Computed values

ωB97M-V//r2SCAN+rVV10 predicts that the reaction RuCpEt(CO)2 → Ru(C5H5)Et(CO)* + CO (RuCpEt(CO)2 = dicarbonyl(cyclopentadienyl)(ethyl)ruthenium) at a full inhibitor layer of (dimethylamino)trimethylsilane (bound by SiMe3(NMe2) + H* → SiC3H9* + C2H7N; 2.8 per nm²) on amorphous SiO2 with 4.1 OH per nm² (1.45 nm² cell) (remark: not checked against measurements; from a constrained structure, not a true saddle; one patch of a glass that a learned potential made; the slab has a lower form) has a transition-state level, with the zero of energy at the separated reactants of 3.64 eV, an activation barrier relative to the adsorbed state of 4.35 eV and a ΔE‡ shift of the TS level by the inhibitor (inhibited − uninhibited, best site on each) of 2.53 eV.